Calculated properties

At the rev-vdW-DF2 level, the band of the Si-P stretch of PH2 bonded to Si (mixed with the skeletal bend at Si bonded to C, P and two Si; skeletal bend at CH bonded to three Si; one mode per cell) at the reacting site after the step PH3(g) → PH2* + H* (at the two atoms of one dimer (bare Si and bare C)) on clean 2×1-reconstructed Si(001) surface (computational cell 2.4 nm² in area) (remark: not checked against measurements; the product may have lower forms; less sure, as it couples to atoms that were held) shows an IR intensity per cell with the field normal to the surface of 4.4 km/mol.
According to DFT-PBEsol, the band of the antisymmetric C-H stretch of CH3 bonded to N (the 3rd highest in wavenumber of 3 such; 2 modes per cell) at the reacting site after the step O-H* + Mo(NtBu)2(NMe2)2 → O-Mo(NtBu)2(NMe2)* + HNMe2 on alpha-cristobalite SiO₂ (101) surface carrying 4.9 × 10¹⁴ single silanols/cm² (computational cell 1.6 nm² in area) (remark: not checked against measurements; the product may have lower forms) has an IR intensity per cell with the field normal to the surface of 17 km/mol.
At the DFT-PBEsol level, the band of the bend of OH bonded to two Zr (the lower in wavenumber of 2 such; 3 modes per cell) on hydroxyl-terminated monoclinic ZrO₂(1̄11) with 2.3 terminal and 2.3 bridged OH per nm² plus 2.3 coadsorbed H₂O per nm² (computational cell 1.3 nm² in area) (remark: not checked against measurements; rough, from few k-points) shows an in-plane infrared intensity I_x + I_y per cell of 430 km/mol.
According to DFT-PBEsol, the band of the O-H stretch of hydrogen-bonded OH bonded to two Al (the 3rd highest in wavenumber of 3 such; one mode per cell) at the reacting site after the step O-H* + SiMe3Cl → O-SiMe3* + HCl on hydroxylated α-Al₂O₃(0001) surface with 15.3 bridging OH groups per nm² (computational cell 1.4 nm² in area) (remark: not checked against measurements; the product may have lower forms) has an IR intensity per cell with the field normal to the surface of 0.5 km/mol.
According to DFT-PBEsol, the band of the Ge-H stretch of GeH bonded to three Ge (12 modes per cell) on Ge(110), with one H on each top Ge atom (1.4 nm² cell) (remark: not checked against measurements) has an IR intensity per cell with the field normal to the surface of 170 km/mol.
At the DFT-PBEsol level, the band of the wag of CH2 bonded to C and S (mixed with the rock of CH3 bonded to C; one mode per cell) at the reacting site after the step OH* + EtSH → SEt* + H2O on hydroxylated monoclinic HfO₂(1̄11) with terminal and bridging OH densities of 2.3 and 2.3 nm⁻² respectively (computational cell 1.3 nm² in area) (remark: not checked against measurements; the product may have lower forms) shows an IR intensity per cell with the field normal to the surface of 4.1 km/mol.
At the rev-vdW-DF2 level, the band of the N-H stretch of hydrogen-bonded NH bonded to three Al (one mode per cell) at the reacting site after the step N-H* + MoO2Cl2 → N-MoO2Cl* + HCl on AlN(101̄0) surface with each top-layer Al capped by one NH₂ and each top-layer N by one H (computational cell 0.9 nm² in area) (remark: not checked against measurements; the product may have lower forms) shows an IR intensity per cell with the field normal to the surface of 84 km/mol.
According to DFT-PBEsol, the band of the scissor of NH2 bonded to Si (5 modes per cell) at the reacting site before the step Mo(CO)6 → Mo(CO)5* + CO on β-Si3N4(0001) with 6.0 NH2 and 6.0 NH per nm² (1.5 nm² cell) (remark: not checked against measurements; rough, from few k-points) has an in-plane infrared intensity I_x + I_y per cell of 61 km/mol.
At the rev-vdW-DF2 level, the band of the symmetric Hf-Cl stretch of Cl bonded to Hf (one mode per cell) at the reacting site after the step O-H* + HfCl4 → O-HfCl3* + HCl on hydroxylated bixbyite In₂O₃(111) slab carrying 3.4 bridge-bonded OH per nm² (computational cell 1.8 nm² in area) (remark: not checked against measurements; noisy force constants; the product may have lower forms; less sure, as it couples to atoms that were held) shows an IR intensity per cell with the field normal to the surface of 11 km/mol.
According to rev-vdW-DF2, the band of the C-C stretch of CH bonded to two C and Ru (the 2nd highest in wavenumber of 4 such; one mode per cell) at the reacting site after the step aniline → NHPh* + H* (aniline dissociates at a bond to H) on pristine Ru(0001) slab (computational cell 1.0 nm² in area) (remark: not checked against measurements; the product may have lower forms) has an IR intensity per cell with the field normal to the surface of 0.4 km/mol.
At the DFT-PBEsol level, the band of the bend of OH bonded to three La (mixed with the bend of OH bonded to two La; the 5th highest in wavenumber of 6 such; 6 modes per cell) on hydroxyl-covered (0001) facet of hexagonal-phase La₂O₃ (10.0 OH/nm²) (computational cell 1.2 nm² in area) (remark: not checked against measurements; one of several forms of this termination) shows an IR intensity per cell with the field normal to the surface of 21 km/mol.
According to rev-vdW-DF2, the band of the antisymmetric As-H stretch of AsH2 bonded to Si (one mode per cell) at the reacting site after the step AsH3(g) → AsH2* + H* (at the two atoms of one dimer (bare Si and bare Si)) on clean Si0.5Ge0.5(001)-2×1 (computational cell 2.5 nm² in area) (remark: not checked against measurements; the product may have lower forms) has an IR intensity per cell with the field normal to the surface of 5.0 km/mol.